- α-cristobalite SiO2(101) with 4.9 Cl per nm², O atom (bonded to Si and Cl of the surface) of reacted atomic O (turned into ClO (with Cl from the slab, on Si)), coverage 0.61 per nm²: r2SCAN ΔSCF on r2SCAN+rVV10 geometries (remark: its lab check passed, but had no case like this; other products may be lower; less sure, as electrons probably drifted into a level that the hole pulls down) core-level O 1s binding energy (from the vacuum level of the adsorbate-free surface, calibrated to one measured line) 539.34 eV, core-level O 1s binding-energy shift (relative to the substrate's own line) 0.89 eV, final-state (screening) part of the O 1s shift (relative to the substrate's own line) -0.18 eV
- Hf5Rh2In4 [Pbam, No. 55], r2SCAN cell and atomic positions, with b > a > c: LAK + Boltzmann transport with a constant relaxation time (remark: the same calculation in r2SCAN missed its lab check on Hall coefficients for a constant mean free path; the mean Hall coefficient's sign depends on the scattering that is assumed; may not be converged; so anisotropic that a polycrystal's value can lie far from the mean) ordinary weak-field Hall coefficient at 295 K (negative if electron-like) (field along a) -0.393 ×10⁻¹⁰ m³/C, ordinary weak-field Hall coefficient at 295 K (negative if electron-like) (field along b) -1.02 ×10⁻¹⁰ m³/C, ordinary weak-field Hall coefficient at 295 K (negative if electron-like) (field along c) 5.38 ×10⁻¹⁰ m³/C, ordinary weak-field Hall coefficient at 295 K (negative if electron-like) (averaged over directions) 1.32 ×10⁻¹⁰ m³/C